DFT results

A v$_\text{Cd}^{×}$ center in CdTe (space group P3m1, No. 156) (36-atom cell) was studied in GGA-PBEsol, where its avg. 1NN radial relaxation around the defect (+ outward, − inward) equals -0.286 angstrom and its maximum host-atom displacement equals 0.314 angstrom.
Within GGA-PBE, a v$_\text{In}^{×}$ center (site 2 of 2) in In$_{2}$GaAl$_{3}$N$_{6}$ (space group P3m1, No. 156) (36-atom cell) is found to have an avg. 1NN radial relaxation around the defect (+ outward, − inward) of 0.037 angstrom and a maximum host-atom displacement of 0.177 angstrom.